First-principles data

formula  space group  case  functional  remark  result  experiment
ScNbPt₂Sn₂(100)  Pmn2₁, no. 31  6.6 Å film  DFT (r2SCAN)  -  surface energy 1.81 J/m²  -
ordered Cd₀.₂₅Zn₀.₇₅Se  Pmm2, no. 25  point defect In_Zn (site 2 of 2), 1 in 12  DFT (PBEsol)  -  substitution energy 1.29 eV  -
IrCu₂O₅  C2/c, no. 15  point defect Se_O (2-fold site), 1 in 30  DFT (r2SCAN)  -  substitution energy 3.16 eV  -
ThOHCl  R3̄m, no. 166  -  HSE06+D3(BJ)  -  computed widest gap near the Fermi level 5.251 eV; computed gap between filled and empty levels 5.251 eV  -
Ba2SrIn2AsP3  Cm  -  DFT (r2SCAN)  -  mean electron effective mass 0.31 electron masses  -
Al2PAs  I-42d  (110) surface, 9.8 Å film  WC  doubtful: it includes the strain energy of another functional's geometry  surface energy 0.90 J/m²  -
MgCN₂  R3̄m, no. 166  -  SCAN+rVV10  -  computed band gap 4.31 eV  -
H₂V₂O₅(100)  C2/m, no. 12  11.9 Å film  r2SCAN+D3(BJ)  -  net magnetic moment 0.22 μB per atom  -
Ti6NbBi  Amm2  Ag substituting for Bi, 1 in 4  hybrid DFT (HSE06)  doubtful: it includes the strain energy of another functional's geometry  substitution energy 1.30 eV  -
TbAgTe₂  P4̄2₁m, no. 113  -  PBEsol+U  not the ground state  net magnetic moment 1.50 μB per atom  -
ordered Sc₀.₆Ga₀.₄N(010)  Immm, no. 71  4.4 Å film  MACE-MPA-0 (machine-learned potential)  -  surface energy 1.06 J/m²  -
SnGaF₅  C2/c, no. 15  point defect Bi_Sn, 1 in 4  mBEEF  -  net spin moment of the cell 1 μB; largest spin moment on one atom 0.375 μB  -
K2SrSnBr6  R3  neutral Br vacancy (site 2 of 2), 30-atom cell  PBEsol+D3(BJ)  -  computed widest gap near the Fermi level 2.260 eV; computed gap between filled and empty levels 0.784 eV  -
Ca₂Au₆Sb(101̄0)  P3̄m1, no. 164  22.0 Å film  DFT (r2SCAN)  -  mean distance to the nearest neighbour 2.828 Å; distance between the film's outermost nuclei 20.62 Å; shortest distance between two atoms 2.658 Å  -
Hf₂Zr₃TiFeSe₂  Cm, no. 8  -  hybrid DFT (HSE06)  doubtful: it includes the strain energy of another functional's geometry  formation energy -0.52 eV per atom  -
Fe₂CoNi₃(010)  Cmmm, no. 65  5.2 Å film  WC  -  work function 4.43 eV  -
PtPd₃Bi₈(0001)  R3̄, no. 148  3.9 Å film  HISS  doubtful: it includes the strain energy of another functional's geometry  surface energy 0.31 J/m²  -
CdSnAs2  P-4m2  neutral Sn vacancy, 32-atom cell, from the pure elements  BEEF-vdW  doubtful  formation energy 2.69 eV  -
rhombohedral EuOF(0001)  -  6.4 Å film  BEEF-vdW  -  net magnetic moment 2.00 μB per atom  -
Sc₂Zr₃Ni₂  C2/m, no. 12  -  HISS  -  density of states within about 0.2 eV of the Fermi level 0.647 states/eV per atom  -
FeTi₂Si₂(100)  P4/mbm, no. 127  6.0 Å film  DFT (r2SCAN)  doubtful  surface energy 2.39 J/m²  -
YZrZn₂  Fm3̄m, no. 225  -  BEEF-vdW  doubtful: it includes the strain energy of another functional's geometry  formation energy -0.26 eV per atom  -
BaAg₂In₂  Cmme, no. 67  point defect Zr_Ba, 1 in 6  hybrid DFT (HSE06)  doubtful: the cell's symmetry or starting geometry may have kept it from a lower structure  substitution energy 2.48 eV  -
ilmenite-type ZnTiO₃  -  point defect Ag_Zn, 1 in 8  hybrid DFT (HSE06)  -  computed widest gap near the Fermi level 2.452 eV; computed gap between filled and empty levels 1.253 eV; net spin moment of the cell 1 μB; largest spin moment on one atom 0.538 μB  undoped ZnTiO3 (R-3): band gap = 3.1 eV